Simulation summary

DFT (r2SCAN) predicts that the neutral O_i defect in tetragonal Au8BaNi4 [I4/mmm, #139] (26 atoms per supercell, pure elements as reference) has an E_form of 0.0 eV.